Calculated properties

Compound & Space group & Case & Functional & Remark & Result \\
\hline
YInAlN3 & P3m1 & - & PET-OMat-S (machine-learned potential) & without LO-TO splitting & highest Γ-point phonon frequency 611 1/cm \\
SbInNi2O6 & R3 & - & GGA-PBE & - & calculated smallest direct gap 0.274 eV \\
ordered Sn0.5Ge0.5O2 & Pmn21 & +2% biaxial strain parallel to (010), zero out-of-plane strain & GGA-PBE & doubtful & strain energy 11.52 meV per atom \\
RuRh & P2/m & - & r²SCAN & - & D(E_F) 1.049 states/eV per atom \\
LaMnAu2 & P4/mmm & -1% biaxial strain in the (001) plane & GGA-PBE & - & magnetic moment per atom 1.04 Bohr magnetons per atom \\
TaWRu3Co3 & P4mm & - & MACE-MPA-0 (machine-learned potential) & - & average volume per atom 13.4 Å³ per atom \\
ordered Ba0.5Ca0.5WO4 & I-4 & at a pressure of 15 GPa & HSE & - & calculated band gap 5.52 eV \\
PdBi2 & Pnnm & - & revPBE & - & DOS near E_F (about ±0.4 eV) 0.494 states/eV per atom \\
IrSi (iridium monosilicide) & P213 & - & SevenNet-l3i5 (machine-learned potential) & without LO-TO splitting & highest Γ-point phonon frequency 287 1/cm \\
SnBi2Te4 & I-4m2 & uniaxial [001] strain of +1% & GGA-PBE & - & mean transverse strain ε_trans -0.033 % \\
AgInCl4 & C2/m & biaxially strained by -1.5% in the (100) plane & PBE+D3(BJ) & - & strain energy 2.371 meV per atom; mean biaxial stress (tension positive) -0.927 GPa \\
MgAg4Sn & F-43m & - & GGA-PBE & - & density ρ 7.878 g/cm3; average nearest-neighbor distance ⟨d_NN⟩ 2.931 Å; lattice parameter along the a axis 7.854 Å; ⟨d_NN⟩ (Ag site, 6-fold coordination) 2.777 Å \\
Rb2AuGaCl6 & Fm-3m & - & GGA-PBEsol & - & lattice parameter along the a axis 10.05 Å; density ρ 4.257 g/cm3; average nearest-neighbor distance ⟨d_NN⟩ 2.651 Å \\
Cd3SeTe2 & Imm2 & - & DFT-LDA & - & heat of formation -0.37 eV/atom \\
Hf3Cu & Pm-3m & - & r²SCAN & doubtful & average volume per atom 19.2 Å³ per atom \\
HgZn3S4 & P3m1 & - & WC & - & calculated band gap 0.82 eV \\
InAlCO & P63mc & - & r²SCAN & - & average volume per atom 12.3 Å³ per atom \\
cubic LaAlO3 & Pm-3m & -1% uniaxial strain along [110] & PET-OMAD-S (machine-learned potential) & - & strain energy 1.167 meV per atom; uniaxial stress (tension positive) -3.517 GPa \\
Sr2RuO2S2 & Imm2 & - & r²SCAN & doubtful: it includes the strain energy of another functional's geometry & heat of formation -1.75 eV/atom \\
Zn3SSe2 & P3m1 & -0.5% uniaxial strain along [1-100] & HSE06@PBE & - & calculated band gap 2.47 eV \\
Mg2CrSO8 & Amm2 & - & CHGNet 0.3.0 (machine-learned potential) & - & average volume per atom 12.0 Å³ per atom \\
TiNbGe4 & F222 & - & PET-MAD-S 1.6 (machine-learned potential) & - & average volume per atom 15.9 Å³ per atom \\
δ-TiH2 & Fm-3m & -1.2% uniaxial strain along [111] & DFT-LDA & without LO-TO splitting & highest Γ-point phonon frequency 1371 1/cm \\
Zr3TiSe8 & Pmm2 & - & r2SCAN0 & - & calculated smallest direct gap 2.283 eV \\